## CrRhTe4 (P2/m)
r2SCAN+rVV10 results
E_exf: 29.4 meV/Å^2
exfoliation energy per atom: 128 meV per atom
exfoliation energy of the unrelaxed monolayer: 42.4 meV/Å^2
monolayer density of states at the Fermi level: 0.40 per eV per atom
work function W of the 2D sheet: 5.26 eV

## (110)-oriented In4As3P surface (P-43m), top layer In2As2, then In2AsP, from the bulk band edges
HSE06 results
ionization potential: 5.3 eV

## (001)-oriented Rh2SrO4 surface (Pmmn), top layer half a plane of Rh, then Sr
r2SCAN results
outward relaxation of surface Rh atoms relative to the slab center: -0.38 Å

## (100)-oriented Zn4Pd4La3 surface (Immm), top layer Zn4Pd4La3, then Zn4Pd4La3
r2SCAN results
work function: 3.5 eV

## (110)-oriented Ir3Ba4O10 surface (P21/c), top layer Ir, then Ba and, on the other side, top layer Ba, then O, Ba and O
r2SCAN results
mean surface energy γ: 0.91 J m-2
tensile surface stress averaged over both faces and all in-plane directions: 0.8 N/m

## ZnO, S_{O}–F_{O} complex
PBE0 results
E_bind for (F_{O}-S_{O})⁺¹ formed from F_{O}⁺¹ + S_{O}⁰ (positive means attraction): 0.04 eV

## Co2FeAl (Fm-3m), dilute Si solute
r2SCAN results
remark: it replaces Al; with a chemical potential of -1.12 eV for the replaced atom
heat of solution ΔH_sol from the pure element: -1.51 eV

## Ba2Ge2Te5 (Pna21), (010) surface, ending in Te over Ge, Te, Ba, Ba and Te
r2SCAN+rVV10 results
surface formation energy: 0.5 J m-2

## wurtzite MgSe (P63mc), V on Mg's site
HSE06 results
transition level ε(+1/0) measured from the VBM: 1.76 eV
transition level ε(+1/0) measured down from the CBM: 1.92 eV

## (001)-oriented CoNiCaF6 surface (P42nm), top layer 2 F, then Co, from the bulk band edges
HSE06 results
ionization potential: 6.9 eV

## Mg3Te2Se (Cc), Va_{Se}
r2SCAN+rVV10 with HSE06 band edges results
remark: further charges may be stable
emission linewidth at 300 K for electron capture by the +2 charge state: 0.54 eV

## α-quartz SiO2 (P3221), As on Si's site next to interstitial O
PBE0 results
E_bind for (As_{Si}-O_{i})⁺¹ formed from As_{Si}⁺¹ + O_{i}⁰ (positive means attraction): 0.09 eV
E_bind for (As_{Si}-O_{i})⁰ formed from As_{Si}⁺¹ + O_{i}⁻¹ (positive means attraction): 1.96 eV
E_bind for (As_{Si}-O_{i})⁻¹ formed from As_{Si}⁰ + O_{i}⁻¹ (positive means attraction): 3.54 eV

## CuAu-I ordered InGaAs2 (P-4m2), Te on As's site next to a vacancy of In, an ordered alloy
HSE06 results
remark: v_In can rearrange into a lower defect
E_bind for E_F at the VBM (positive means attraction): 0.78 eV
E_bind for E_F at midgap (positive means attraction): 0.95 eV
E_bind for E_F at the CBM (positive means attraction): 1.28 eV
E_bind for neutral pair from neutral constituents (positive means attraction): 1.41 eV

## (0001)-oriented Cu3O2 surface (R-3m), top layer O, then 3 Cu
r2SCAN results
work function: 5.4 eV

## (100)-oriented Mn2SiP4O14 surface (C2/c), top layer Mn, then O, from the bulk band edges
HSE06 results
EA: 1.2 eV

## orthopyroxene MgGeO3, Al_{Ge}, site 8c at 0.19 0.03 0.84
r2SCAN with HSE06 band edges results
number of unpaired electrons (q = 0): 1
number of unpaired electrons (q = -1): 0.00